First-principles data

r2SCAN+rVV10 predicts that the reaction [C6H6N]* + InMe3 → Me* + [C6H6N]InMe2 (InMe3 = trimethylindium) at a full inhibitor layer of aniline (bound by aniline + OH* → C6H6N* + H2O; 4.2 per nm²) on amorphous HfO₂ with 6.7 OH per 100 Å² of surface (1.19 nm² surface unit cell) (remark: one patch of a glass that a learned potential made) has an In–N distance of the forming or breaking bond in the activated complex of 2.55 Å, a C–Hf distance of the forming or breaking bond in the activated complex of 2.32 Å, an In–C distance of the forming or breaking bond in the activated complex of 2.67 Å and a N–Hf distance of the forming or breaking bond in the activated complex of 2.54 Å.
r2SCAN+rVV10 gives the reaction TiI4 → TiI3* + I* at a full inhibitor layer of aniline (bound by aniline → C6H6N* + ½ H2; 1.9 per nm²), less one molecule per cell, on bare Ru(0001) (1.57 nm² cell) (remark: an unconfirmed saddle; other bonds change too) a qB(reacting Ru, TS) from Bader charge analysis of 0.01 e, a qB(reacting Ti, TS) from Bader charge analysis of 1.42 e and a qB(reacting I, TS) from Bader charge analysis of -0.26 e.
r2SCAN+rVV10 gives the reaction MoF6 → MoF5* + F* on bare Rh(111) slab (0.99 nm² surface unit cell) (remark: r2SCAN+rVV10's magnetism here may be an artefact) a qB(reacting Rh, TS) from Bader charge analysis of -0.13 e, a qB(reacting Mo, TS) from Bader charge analysis of 2.51 e and a qB(reacting F, TS) from Bader charge analysis of -0.65 e.
transition-state theory on optB88-vdW//r2SCAN+rVV10 gives the reaction C2F3O2* → CF3* + CO2 at a full inhibitor layer of CF3COOH (bound by CF3COOH → C2O2F3* + ½ H2; 5.6 per nm²) on pristine TiN(100) (1.78 nm² surface unit cell) (remark: r2SCAN+rVV10 missed its lab check on layers' densities and losses; with estimated vibrations) an Arrhenius activation energy for desorption of the gaseous product at 250 °C of 0.40 eV and a log10[k_des(product) (s⁻¹)] at 250 °C of 12.3.